ordered FeS₀.₅Se₀.₅ (P4/nmm), -1.5% isotropic strain within the (001) plane by rev-vdW-DF2 (remark: doubtful) => V/N 17 Å³ per atom